r2SCAN gives a neutral Li interstitial in CdZn2SeTe2 (space group C222) (24-atom cell, from the pure elements) a defect formation enthalpy ΔH<sub>f</sub> of -0.21 eV.
r2SCAN predicts that the (10-10) facet of Mg3 Pt2 Rh1 (space group P-3m1) (3.8 Å slab) (remark: doubtful) has a density of electronic states g(E) within roughly 0.2 eV on either side of the Fermi level of 0.747 states/eV per atom.
LDA predicts that a Br atom occupying a Se lattice site (3-fold site) in a sheet of As2 Se3 (1/27 substitution) (remark: doubtful: it includes the strain energy of another functional's geometry) has a substitution energy E<sub>sub</sub> of 0.59 eV.
HSE12s gives the (001) facet of Mo1 Nb1 Si1 (space group Pnma) (4.0 Å slab) a calculated energy gap of 0.00 eV.
PBEsol gives TlSe-type In<sub>0.5</sub>Ga<sub>0.5</sub>Se a density of electronic states g(E) within roughly 0.2 eV on either side of the Fermi level of 0.103 states/eV per atom.
optB88-vdW predicts that Cd3 S4 Te2 Zn3 (space group P3m1) has a calculated max. energy gap near E<sub>F</sub> of 0.320 eV and a calculated HOMO-LUMO gap of 0.320 eV.
PBEsol predicts that the (110) facet of Pu1 Ru1 (space group Pm-3m) (7.0 Å slab) (remark: doubtful) has a net magnetic moment μ of 2.21 μB per atom.
PBEsol predicts that the (100) surface of Ni2Cu (space group C2/c) (9.5 Å film) has a mean nearest-neighbor separation of 2.396 angstrom, a geometric slab thickness excluding atomic radii of 8.224 angstrom and a shortest interatomic distance of 2.356 angstrom.
BEEF-vdW predicts that the (10-10) facet of Al3 Cu2 Ni1 Zr3 (space group P-62m) (5.6 Å slab) has a density of electronic states g(E) within roughly 0.2 eV on either side of the Fermi level of 1.036 states/eV per atom.
PBEsol gives O8 Si1 Sr1 V2 (space group P-3) a mean high-frequency relative permittivity of 3.853, an orientationally averaged refractive index in the long-wavelength limit of 1.963 and a refractive index difference n<sub>e</sub> − n<sub>o</sub> of -0.101.
HSE06 gives Bi1 Sc5 Te4 (space group C2/m) a density of electronic states g(E) within roughly 0.4 eV on either side of the Fermi level of 0.548 states/eV per atom.
mBEEF gives ScHfZr2 (space group P4/mmm) a density of electronic states g(E) within roughly 0.4 eV on either side of the Fermi level of 1.393 states/eV per atom.
PBEsol+DMFT gives a P atom occupying an O lattice site in Cu1 O1 (space group P4<sub>2</sub>/mmc) (P doping level: 5%) a largest screened d-shell local moment in the paramagnetic phase of 0.815 μB and a highest instantaneous on-site magnetic moment of the d electrons of 0.943 μB.
PBEsol predicts that a Sn atom occupying an Al lattice site in Ag1 Al1 S2 (space group P3m1) (1/9 substitution) has a substitution energy E<sub>sub</sub> of 2.34 eV.
PBEsol gives the (10-10) surface of MgZrSb2 (space group P-3m1) (10.6 Å film) a work function of 4.72 eV.
r2SCAN predicts that Co1 Fe1 Ni5 Pt1 (space group Immm) has a compression modulus of 215 GPa.
r²SCAN+SOC predicts that the (11-20) facet of Cr1 Fr1 Se2 (space group R-3m) (3.9 Å slab) has a calculated energy gap of 0.00 eV.
HSE03 predicts that Sc5ZrN6 (space group C2/m) has a density of electronic states g(E) within roughly 0.4 eV on either side of the Fermi level of 0.114 states/eV per atom.
PET-OMat-S (machine-learned potential) predicts that a neutral In vacancy in MgSc2Au4In (space group R-3m) (32-atom cell, from the pure elements) has a defect formation enthalpy ΔH<sub>f</sub> of 1.57 eV.
PBEsol predicts that Al1 O3 Pb1 (space group Pm-3m) has a density of electronic states g(E) within roughly 0.4 eV on either side of the Fermi level of 0.591 states/eV per atom, a VRH shear modulus G of 64.27 GPa, a polycrystalline Young's modulus (Hill) of 169.5 GPa, a c<sub>11</sub> of 208.2 GPa, a c<sub>12</sub> of 129.9 GPa and a c<sub>44</sub> of 89.64 GPa.
PBEsol predicts that the (10-10) facet of Au1 O2 Y1 (space group P6<sub>3</sub>/mmc) (6.1 Å slab) has an E<sub>vac</sub> − E<sub>VBM</sub> of 5.62 eV.
PBEsol predicts that a Nb atom occupying a Ge lattice site in Ga2 Ge1 O5 (space group Pnnm) (1/4 substitution) (remark: doubtful) has a total magnetic moment per cell of 0.159 μB.
PBEsol gives Ta substituting for Mo in FeMoO4 (space group F-43m) (1 in 4) a density of electronic states g(E) within roughly 0.4 eV on either side of the Fermi level of 0.356 states/eV per atom, a DOS spin polarization near E<sub>F</sub> of -100 %, a total magnetic moment per cell of 17 μB and a maximum spin magnetic moment on a single atom of 3.361 μB.
r2SCAN gives the (11-20) surface of HfTaB4 (space group P6/mmm) (6.2 Å film) a surface energy γ of 3.00 J/m2.
r2SCAN gives Sc6GeSe2S3 (space group C2/m) an a of 6.549 angstrom, a b of 11.34 angstrom, a c of 6.554 angstrom, a calculated density of 4.315 g/cc, a mean nearest-neighbor separation of 2.631 angstrom and a lattice angle β of the conventional cell of 109.5 deg.
r2SCAN gives the (11-20) facet of O1 Zr2 (space group P-3m1) (8.2 Å slab) a calculated energy gap of 0.00 eV.
rVV10 predicts that Br3 Y1 (space group R-3) has an effective mass of electrons of 1.47 m0.
r2SCAN gives a (11-20) film of KZnP (about 8 Å thick, with Cs for the outermost K) a conduction band minimum below the vacuum level of 1.46 eV.
optPBE-vdW gives a Cr atom occupying a W lattice site in Mn1 N2 W1 (space group P6<sub>3</sub>/mmc) (1/8 substitution) (remark: doubtful) a total magnetic moment per cell of 19.25 μB.
r2SCAN gives the (10-10) facet of Mo2 N3 Ta1 (space group P-31m) (8.6 Å slab) a calculated energy gap of 0.00 eV.
HSE06 predicts that a Co atom occupying an Al lattice site in Al1 O4 W1 (space group C2/m) (Co doping level: 25%) (remark: doubtful: the moment doesn't fit the electron count, so bands are partly filled on this k-mesh) has a calculated max. energy gap near E<sub>F</sub> of 0.833 eV, a calculated HOMO-LUMO gap of 0.000 eV, a total magnetic moment per cell of 1 μB and a maximum spin magnetic moment on a single atom of 0.731 μB.
r2SCAN gives RbLaSe2 (space group R-3m) a calculated minimum direct energy gap of 2.972 eV.